Simulation summary

| compound | case | theory | remark | result |
|---|---|---|---|---|
| amorphous In-Zn oxide (In:Zn = 1:2) | O atom (of those within 4 Å) whose 1s level changes most at interstitial H (charge -1) | r2SCAN meta-GGA | such values missed their lab check; a learned potential made the glass; some sites may ionize in a larger cell; some sites aren't minima in HSE06; some sites include a lasting rearrangement of the glass; most sites probably have a lower form | mean magnitude of the ¹⁷O quadrupolar coupling constant C_Q over 28 sites 3.01 MHz; minimum magnitude of the ¹⁷O quadrupolar coupling constant C_Q over 28 sites 1.07 MHz; ¹⁷O C_Q magnitude (max of 28 sites) 6.01 MHz; spread (1 s.d.) in the absolute value of the nuclear quadrupole coupling constant C_Q of ¹⁷O among 28 sites 1.33 MHz; mean abs(C_Q) of ¹⁷O bonded to 2 In and 2 Zn (10 sites) 2.83 MHz; ⟨abs(C_Q)⟩ of ¹⁷O over 3 sites bonded to 3 In 5.50 MHz |
| InGaZnO4 in a low-density amorphous state at 4.75 g/cm³ | O atom (of those within 4 Å) whose 1s level changes most at an O vacancy holding one H (charge -1; with two electrons trapped on metals) | r2SCAN meta-GGA | such values missed their lab check; a learned potential made the glass; most sites may ionize in a larger cell; some sites aren't minima in HSE06; some sites include a lasting rearrangement of the glass; most sites are probably less stable than at charge +1 | mean ¹⁷O abs(C_Q), 3 sites bonded to 2 In, 1 Ga and 1 Zn 2.53 MHz |